r²SCAN gives Ag3Au3In [No. 146] an RMS Fermi velocity v_F,rms of 11.72 10⁵ m/s.
r²SCAN predicts that ScAg3 [No. 139] has an RMS Fermi velocity v_F,rms of 6.07 10⁵ m/s, a plasma energy along the a direction of 5.13 eV, an unscreened plasma frequency along b of 5.13 eV and a plasma frequency ω_p along c of 3.44 eV.
r²SCAN predicts that In3S4 [R-3m] has an RMS Fermi velocity v_F,rms of 8.49 10⁵ m/s, a plasma energy along the a direction of 4.08 eV, an unscreened plasma frequency along b of 4.08 eV and a plasma frequency ω_p along c of 0.87 eV.
r²SCAN predicts that Zr3TaC4 [Cmmm] has an RMS Fermi velocity v_F,rms of 8.22 10⁵ m/s, a plasma energy along the a direction of 5.20 eV, an unscreened plasma frequency along b of 5.26 eV and a plasma frequency ω_p along c of 5.22 eV.
r²SCAN gives beta-TiCu3 an RMS Fermi velocity v_F,rms of 3.25 10⁵ m/s, a plasma energy along the a direction of 4.57 eV, an unscreened plasma frequency along b of 3.38 eV and a plasma frequency ω_p along c of 3.13 eV.
r²SCAN gives Sb5Te4 [No. 164] an RMS Fermi velocity v_F,rms of 6.73 10⁵ m/s, a plasma energy along the a direction of 4.41 eV, an unscreened plasma frequency along b of 4.41 eV and a plasma frequency ω_p along c of 3.07 eV.
r²SCAN gives Ta5AlGe2 [No. 140] an RMS Fermi velocity v_F,rms of 4.55 10⁵ m/s, a plasma energy along the a direction of 2.30 eV, an unscreened plasma frequency along b of 2.30 eV and a plasma frequency ω_p along c of 2.51 eV.
r²SCAN predicts that Au8Si3 [Ibam] has an RMS Fermi velocity v_F,rms of 5.73 10⁵ m/s, a plasma energy along the a direction of 3.97 eV, an unscreened plasma frequency along b of 3.27 eV and a plasma frequency ω_p along c of 4.63 eV.